Computed values

## Mg3TaPd4 (P4/mmm), Hf substituting for Ta, 1 in 4
PBEsol results
density of states within about 0.4 eV of the Fermi level: 0.424 states/eV per atom

## ScZrZn2(0 1 0) (No. 63), 9.3 Å thick film
r2SCAN+D3(BJ)-ATM results
work function: 4.0 eV

## Sc4InAlN6 (No. 6), V_Sc^{×} (site 1 of 4), supercell size: 24 atoms
HSE06 results
calculated widest gap near the Fermi level: 2.350 eV
calculated gap between filled and empty levels: 0.000 eV

## Co3N (P6322), As substituting for Co, 1 in 18
PBEsol results
substitution energy: 1.1 eV

## La3YTe4O4 (No. 5)
r2SCAN results
volume: 23 Å³ per atom

## HfTiMnRh (P4mm)
HSE06 results
density of states within about 0.2 eV of the Fermi level: 0.143 states/eV per atom

## MgLaGa2Al (I-4m2), (100) surface, 6.5 Å film
v2-sregTM results
work function: 4.1 eV

## Ni2AgIn2 (P-3m1), (0001) surface, 10.4 Å film
r2SCAN+rVV10 results
work function: 4.4 eV

## ZrTiAs2Te2 (No. 44)
TM results
remark: doubtful: it includes the strain energy of another functional's geometry
formation energy: -0.9 eV per atom

## Co2Ni4Cu3Pt (No. 5)
EAM (force field) results
bulk modulus: 174 GPa

## Co2Cu2Ni (C2/m)
PBEsol results
net magnetic moment: 0.8 μB per atom

## Mo3PtSe2S2Te4 (No. 8)
PBEsol results
density of states within about 0.4 eV of the Fermi level: 0.366 states/eV per atom
energy of mixing from Mo3PtS4Te4 and Mo3PtSe4Te4 in the R3m structure: 4.526 meV/atom

## rock salt GaTe(1 1 0), 10.2 Å thick film
HSE12s results
work function: 4.7 eV

## LiMg2InSe4 (Ama2)
mBEEF results
hole mass (harmonic mean over directions): 0.660 m_e

## Hf2TaPt9 (No. 123), Zr_Hf, 1/4 substitution
r2SCAN results
substitution energy: 0.1 eV

## MgZn2Se3 (No. 119)
PBEsol+D3 results
mean electron effective mass: 0.12 electron masses